Computed values

r2SCAN+rVV10 run on Tl5ScS4 [C2/m] finished: me*[010] = 0.24 m_0, electron effective mass at 13° from c* = 0.31 m_0, electron effective mass me* at 13° from a = 2.3 m_0
DFT (r2SCAN) run on AlNpO3 [R-3c] finished: me* in the ab plane = 1.4 m_0, c-axis electron effective mass = 1.4 m_0
r2SCAN+rVV10 run on Fe2 Hg1 S2 [I4/mmm] finished: me* in the ab plane = 1.3 m_0, c-axis electron effective mass = 28 m_0
DFT (r2SCAN) run on Bi1 Na1 O6 Sr3 [R-3c] finished: me* in the ab plane = 0.50 m_0, c-axis electron effective mass = 0.54 m_0
DFT (r2SCAN) run on Cu2 Hf1 Li2 S4 [C2/m] finished: me*[010] = 0.25 m_0, c-axis electron effective mass = 0.52 m_0, effective electron mass along a* = 5.4 m_0
r2SCAN+rVV10 run on Cl1 I1 Nb1 S2 [P-1] finished: electron effective mass at 12° from [1−10] = 0.66 m_0, electron effective mass at 10° from [110] = 1.9 m_0, effective electron mass at 10° to the c direction = 3.4 m_0
DFT (r2SCAN) run on F5 K1 Tc1 [C2/c] finished: c-axis electron effective mass = 0.45 m_0, me*[010] = 33 m_0
r2SCAN+rVV10 run on C19H14Cl2N2O [P-1] finished: me* at 13° from b = 4.3 m_0, electron effective mass at 6° from [1−11] = 12 m_0, electron effective mass at 16° from [10−1] = 26 m_0
r2SCAN+U run on O6 Ra2 Ta1 Ti1 [I4/mmm] finished: me* in the ab plane = 1.0 m_0, c-axis electron effective mass = 0.46 m_0
DFT (r2SCAN) run on Ba1 Cd2 F6 [P-31m] finished: me* in the ab plane = 0.55 m_0, c-axis electron effective mass = 0.64 m_0
r2SCAN+rVV10 run on Br6 Hf1 Pu1 [C2/m] finished: electron effective mass at 2° from [101] = 0.25 m_0, electron effective mass at 3° from [10−1] = 6.3 m_0
DFT (r2SCAN) run on Hg2 O2 Rb1 [P-1] finished: effective electron mass at 19° to the c direction = 0.50 m_0, electron effective mass me* at 12° from a = 0.76 m_0, electron effective mass at 22° from the normal to the ac plane = 4.6 m_0
DFT (r2SCAN) run on Ge2 O3 S2 Sr1 [P2_1/c] finished: electron effective mass at 21° from [101] = 0.38 m_0, me*[010] = 0.39 m_0, electron effective mass at 10° from [10−1] = 0.43 m_0
DFT (r2SCAN) run on O7 Ta1 Y3 [P1] finished: me* at 5° from b = 2.9 m_0, me* (27° from a*) = 18 m_0, electron effective mass at 23° from [101] = 25 m_0
DFT (r2SCAN) run on Ba5 O11 Ru2 [C2/c] finished: me*[010] = 2.7 m_0, electron effective mass me* along the a direction = 7.7 m_0
r2SCAN+rVV10 run on C10H24AlN3 [P-1] finished: electron effective mass at 19° from [011] = 0.89 m_0, electron effective mass at 15° from [110] = 1.7 m_0, electron effective mass at 16° from [101] = 4.9 m_0
DFT (r2SCAN) run on Ag1 F6 Ir1 Tl1 [C2] finished: effective mass of electrons in the [101] direction = 13 m_0
DFT (r2SCAN) run on Np1 O6 Sr2 Ti1 [C2/m] finished: me*[010] = 1.5 m_0, c-axis electron effective mass = 2.0 m_0, effective electron mass along a* = 24 m_0
r2SCAN+rVV10 run on As2 Cs1 K1 P1 [Fmmm] finished: c-axis electron effective mass = 0.42 m_0, electron effective mass me* along the a direction = 0.68 m_0, me*[010] = 0.92 m_0
r2SCAN+rVV10 run on Ca2 K3 S6 U1 [C2/m] finished: me*[010] = 6.3 m_0, electron effective mass me* at 2° from a = 7.6 m_0, electron effective mass at 2° from c* = 12 m_0
DFT (r2SCAN) run on Cu2GaAlS4 [I-42m] finished: me* in the ab plane = 0.23 m_0, c-axis electron effective mass = 0.33 m_0
r2SCAN+U run on BaSrCoO4 [P21/m] finished: effective electron mass at 12° to the c direction = 39 m_0
DFT (r2SCAN) run on Ho4TiO4Se4 [C2/m] finished: me*[010] = 0.21 m_0, me* (9° from a*) = 1.9 m_0, effective electron mass at 9° to the c direction = 14 m_0
r2SCAN+rVV10 run on gratonite (Pb9As4S15) finished: me* in the ab plane = 1.2 m_0, c-axis electron effective mass = 1.3 m_0
r2SCAN+U run on CaWF5 [C2/c] finished: c-axis electron effective mass = 0.59 m_0, me*[010] = 0.68 m_0, effective electron mass along a* = 0.84 m_0
r2SCAN+rVV10 run on Cl6 In1 Li2 Tl1 [R-3] finished: me* in the ab plane = 0.93 m_0, c-axis electron effective mass = 0.54 m_0
DFT (r2SCAN) run on Rb3MgH5 [I4/mcm] finished: me* in the ab plane = 1.0 m_0, c-axis electron effective mass = 0.57 m_0
r2SCAN+U+rVV10 run on PbMnCl5 [C2/c] finished: electron effective mass at 11° from [10−1] = 6.1 m_0, me*[010] = 7.1 m_0, electron effective mass at 7° from [101] = 33 m_0
DFT (r2SCAN) run on KVO2(SeO4)·3H2O [P2_1] finished: electron effective mass me* along the a direction = 1.4 m_0, me*[010] = 18 m_0, electron effective mass perpendicular to the ab plane = 31 m_0
r2SCAN+rVV10 run on BaSr2SnS4 [Imma] finished: me*[010] = 0.36 m_0, electron effective mass me* along the a direction = 0.40 m_0, c-axis electron effective mass = 1.1 m_0
DFT (r2SCAN) run on N2 O1 Zr2 [P1] finished: electron effective mass at 8° from [011] = 0.63 m_0, electron effective mass at 7° from [101] = 0.73 m_0, electron effective mass at 10° from [110] = 0.76 m_0
DFT (r2SCAN) run on Nb2Co2InSb [I-42d] finished: me* in the ab plane = 1.3 m_0, c-axis electron effective mass = 1.5 m_0